DFT results

DFT (PBE) predicts that Ag_Co in CsCl-type SiCo (substituted fraction x = 1/16) has a substitution energy of 3.34 eV.
DFT-LDA predicts that Ga_Cd in CdAl2Te4 in #141 (substituted fraction x = 1/4) (remark: doubtful: it includes the strain energy of another functional's geometry) has a substitution energy of 0.41 eV.
DFT (PBE) gives Cu_Pt (site 3 of 4) in Pt2PbO4 in #2 (substituted fraction x = 1/8) (remark: doubtful: it includes the strain energy of another functional's geometry) a substitution energy of 0.29 eV.
MACE-MPA-0 (machine-learned potential) predicts that Ni_Si (next to 4 Pd and 4 Pt) in Pt2Pd2GeSi in #8 (substituted fraction x = 1/6) (remark: doubtful) has a substitution energy of 2.49 eV.
PET-OMat-S (machine-learned potential) gives Fe_W (next to 2 Mo and 6 W) in TaW5Mo2 in #6 (substituted fraction x = 1/20) a substitution energy of 1.01 eV.
MACE-MPA-0 (machine-learned potential) gives Cd_Ga in GaN in #186 ((0001)-oriented, in-plane biaxial strain of +4.5%, 1 of 18 sites doped) a substitution energy of 1.87 eV.
PW91 gives Cd_In in InB3P2Sb2 in #160 (substituted fraction x = 1/4) (remark: doubtful: it includes the strain energy of another functional's geometry) a substitution energy of -0.18 eV.
r2SCAN+rVV10 gives Bi_Mo (site 1 of 3) in WMo3S2Se6 in #8 (substituted fraction x = 1/6) (remark: doubtful: it includes the strain energy of another functional's geometry) a substitution energy of 5.56 eV.
DFT (PBE) predicts that Ag substituting for Mg in MgCdSn2O6 in R3 (1 in 4) has a substitution energy of 6.33 eV.
PBE+D3 predicts that Si_Ga in GaAlAsSb in #156 (substituted fraction x = 1/9) (remark: doubtful: it includes the strain energy of another functional's geometry) has a substitution energy of 1.19 eV.
PET-MAD-S 1.6 (machine-learned potential) predicts that W_Ta in TaMoCo6 in #123 (substituted fraction x = 1/4) has a substitution energy of 0.80 eV.
MACE-MPA-0 (machine-learned potential) gives N_C in TiNbC2 in #166 (substituted fraction x = 1/14) a substitution energy of -1.45 eV.